First-principles data

Within PBE, trigonal CsLi3S2 [P-3m1, #164] is found to have an a of 5.931 Å, a c-axis length of 6.696 Å, a calculated density of 1.773 g/cm3, a mean nearest-neighbour distance of 2.522 Å and a mean interatomic distance between lithium and its 2 nearest neighbouring atoms of 2.244 Å.
Pt incorporated on the Ni sublattice (8-fold site) in rhombohedral Ti3Ni4 [R-3, #148] (12.5% Pt) was studied in PBE, where its a equals 11.36 Å, its c-axis length equals 5.120 Å, its ⟨d⟩ from the doped site to its 8 NNs equals 2.597 Å and its relative change in mean atomic volume equals 3.252 %.
tetragonal Zr3CN2 [I4/mmm, #139] was studied in PBEsol, where its a equals 3.244 Å and its c-axis length equals 13.83 Å.
Within PBEsol, orthorhombic Ca6Cu3Al20Sn [Cmm2, #35] is found to have an a of 5.909 Å, a lattice constant b of 17.71 Å and a c-axis length of 11.35 Å.
Sc substituting for Sr in SrAu2O4 [I41/a] (1 in 4) was studied in r2SCAN, where its a equals 6.088 Å, its c-axis length equals 10.17 Å, its ⟨d⟩ from the doped site to its 8 NNs equals 2.349 Å and its relative change in mean atomic volume equals -4.597 %.
Within r2SCAN+D3(BJ), Lu substituting for Hf in 1T-HfTe2 [P-3m1] (11.1% Lu) is found to have an a of 3.990 Å, a c-axis length of 6.712 Å, a ⟨d⟩ from the doped site to its 6 NNs of 2.965 Å and a relative change in mean atomic volume of 0.455 %.
Hg incorporated on the In sublattice in orthorhombic InGaAlAs3 [Pmm2, #25] (1 in 4) was studied in PBEsol, where its a equals 4.041 Å, its lattice constant b equals 12.35 Å, its c-axis length equals 5.871 Å, its ⟨d⟩ from the doped site to its 4 NNs equals 2.610 Å and its relative change in mean atomic volume equals -0.205 %.
Within PBE+D3(BJ), Sb substituting for Sn (site 3 of 3) in Sn3SSe5 [P3m1] (1 in 12) is found to have an a of 3.809 Å, a c-axis length of 18.01 Å, a ⟨d⟩ from the doped site to its 6 NNs of 2.761 Å and a relative change in mean atomic volume of -0.306 %.